Computed values

monoclinic CuBe2F6 [#15] by r2SCAN+U → copper 3d occupation number per atom 9.1, occupied Cu 3d band center relative to the valence band maximum -2.56 eV, fluorine 2p occupation number per atom 5.6, occupied F 2p band center relative to the valence band maximum -2.95 eV
monoclinic Sr2YScS4 [#10] by r²SCAN → yttrium 4d occupation number per atom 2.1, scandium 3d occupation number per atom 1.8, EF-referenced center of mass of the occupied Sc 3d partial DOS -3.22 eV, sulfur 3p occupation number per atom 5.0, EF-referenced center of mass of the occupied S 3p partial DOS -4.91 eV
Ca2AgIn3 [Pmm2] by r²SCAN → silver 4d occupation number per atom 9.8, EF-referenced center of mass of the occupied Ag 4d partial DOS -4.99 eV, indium 5s occupation number per atom 1.3, EF-referenced center of mass of the occupied In 5s partial DOS -5.75 eV, indium 5p occupation number per atom 2.7, EF-referenced center of mass of the occupied In 5p partial DOS -2.28 eV
trigonal Cs3AgTe2O8 [#164] by r²SCAN → cesium 5p occupation number per atom 5.9, occupied Cs 5p band center relative to the valence band maximum -6.31 eV, silver 4d occupation number per atom 9.9, occupied Ag 4d band center relative to the valence band maximum -0.90 eV, tellurium 5s occupation number per atom 0.7, occupied Te 5s band center relative to the valence band maximum -8.51 eV
cubic TiVWMn [#216] by r²SCAN → manganese 3d occupation number per atom 5.9, EF-referenced center of mass of the occupied Mn 3d partial DOS -1.81 eV
orthorhombic Ca2Pt6AsP [#59] by r²SCAN → phosphorus 3p occupation number per atom 3.6, EF-referenced center of mass of the occupied P 3p partial DOS -5.44 eV
orthorhombic ThCo2SiC [#63] by r²SCAN → thorium 6d occupation number per atom 2.8, thorium 5f occupation number per atom 0.6, EF-referenced center of mass of the occupied Th 5f partial DOS -2.45 eV, cobalt 3d occupation number per atom 7.8, EF-referenced center of mass of the occupied Co 3d partial DOS -2.41 eV, silicon 3p occupation number per atom 2.9
triclinic C13H12Cl3N3Zn [#2] by r2SCAN+rVV10 → carbon 2p occupation number per atom 2.7, occupied C 2p band center relative to the valence band maximum -5.36 eV, chlorine 3p occupation number per atom 5.7, occupied Cl 3p band center relative to the valence band maximum -2.26 eV